Computed values

At the r2SCAN+rVV10 level, the 119Sn Mössbauer spectrum of ZrSnSe4 (Imm2) shows an isomer shift against CaSnO3 or SnO2 (Sn) of 3.30 mm/s, a quadrupole splitting (Sn) of 1.26 mm/s, a field gradient Vzz (Sn) of -14.7 ×10²¹ V/m² and a field gradient's asymmetry (Sn) of 0.45.
At the r2SCAN+rVV10 level, CsHgBr (Fmmm) shows an electron density of states mass of 0.72 m_e, an effective density of conduction states at 300 K of 1.5e+19 per cm³, a distance to the next conduction band of 0.21 eV, a hole mass of 0.41 m_e, a hole density of states mass of 0.74 m_e and an effective density of valence states at 300 K of 1.6e+19 per cm³.
According to DFT-r2SCAN, Ba₂MnSe₂F₂ (P4̄m2) has a gap slope with pressure of 4.2 meV/GPa, a theoretical gap slope with log volume of -0.21 eV, a theoretical least direct gap slope with log volume of 0.31 eV, a log moment slope with log volume of 0.19 and a hydrostatic bulk modulus of 49.6 GPa.
At the DFT-r2SCAN level, the potassium scandium copper phosphide KScCu₂P₂ (P3̄m1) shows a nearest neighbours (Cu–P) of 2.27 Å, a nearest neighbours (Sc–P) of 2.81 Å and a nearest neighbours (K–Cu) of 3.39 Å.
According to DFT-r2SCAN, the cesium potassium ruthenium fluoride CsKRuF₆ (Cm) has a net moment of 0.00 μB/atom.
According to r2SCAN+U, the yttrium chromium oxide YCr₃O₉ (P1) has a volume of 13.2 Å³/atom.
According to r2SCAN+rVV10, the francium silver titanium selenide Fr₂Ag₂TiSe₄ (C222) has a mean Bader basin volume (Fr) of 40.7 Å³, a mean Bader basin volume (Ag) of 23.1 Å³, a mean Bader basin volume (Ti) of 10.7 Å³ and a mean Bader basin volume (Se) of 35.0 Å³.
At the r2SCAN+U+rVV10 shifted to the HSE06 gap level, the cesium silver vanadium chloride CsAgV₂Cl₈ (P3̄) shows an onset of direct absorption at 1 per μm of 3.30 eV, a theoretical onset above band gap of 0.03 eV, an onset of direct absorption at 10 per μm of 3.38 eV, a direct absorption at 589 nm of 0.00 per μm and an efficiency of an ideal solar cell 0.5 μm thick by direct absorption of 2.3 %.
At the DFT-r2SCAN level, intermetallic Mg₃ZrRh₄ (R3̄m) shows an energy of formation of -0.70 eV/atom.
At the DFT-r2SCAN level, intermetallic Nb₆VAl (Cmmm) shows a resistivity times mean free path along worst axis of 15.6 ×10⁻¹⁶ Ω m² and a spin polarisation of current of 6 %.
According to DFT-HSE06, the rubidium titanium osmium oxide Rb₂TiOs₃O₁₂ (C2) has a theoretical band gap of 0.87 eV.
According to DFT-r2SCAN, NaInCl2F2 (P2/c) has a theoretical band gap of 4.14 eV.
At the DFT-r2SCAN level, BiAuOS (C2/m) shows an elastic constant (C44) of 45.3 GPa, an elastic constant (C55) of 18.3 GPa, an elastic constant (C66) of 23.1 GPa, an elastic constant (C15) of 21.6 GPa, an elastic constant (C25) of 15.4 GPa and an elastic constant (C35) of 12.0 GPa.
At the DFT-r2SCAN level, Ni8Pd (I4/mmm) shows an energy of formation of 0.02 eV/atom.
According to r2SCAN + spin-orbit coupling, C₁₃H₁₄N₂O₂S (P2₁) has a valence spin splitting of 0.00 meV and a conduction spin splitting of 0.00 meV.
At the DFT-r2SCAN level, CaMg2WO6 (R3) shows a theoretical band gap of 3.81 eV.
According to DFT-r2SCAN, the titanium tungsten boride TiW₄B₆ (Cmmm) has a field gradient Vzz (Ti) of 0.50 ×10²¹ V/m², a field gradient's asymmetry (Ti) of 0.22, a quadrupole coupling size (Ti) of 3.01 MHz and a highest NQR line (Ti) of 0.643 MHz.
According to r2SCAN+rVV10, K2PbHgI4 (C2/m) has an energy of formation of -1.06 eV/atom.
At the DFT-r2SCAN level, the lanthanum platinum phosphide La₂Pt₄P₃ (I4̄m2) shows a states at the Fermi level of 0.26 per eV per atom.
At the DFT-r2SCAN level, 99Ru Mössbauer spectroscopy of lanthanum ruthenium iridium germanide La₂Ru₃IrGe₄ (P4̄m2) shows a mean isomer shift against Ru metal of -0.47 mm/s.
At the r2SCAN+rVV10 level, AgSbH₂F₈ (P1̄) shows an electron mass (at 13° from [011]) of 0.59 m_e, an electron mass (at 13° from [110]) of 0.70 m_e and an electron mass (at 22° from [1−10]) of 0.72 m_e.
According to DFT-r2SCAN, MnNi15Ge4 (P4/mmm) has a states at the Fermi level of 0.56 per eV per atom.
According to DFT-r2SCAN, LiCrSnS4 (Imma) has a mean electron mass of 0.49 m_e.
At the r2SCAN+rVV10 shifted to the HSE06 gap level, Ge3Sb2O9 (P63/m) shows a refractive index at 589 nm (across c) of 1.92 and a refractive index at 589 nm (along c) of 1.86.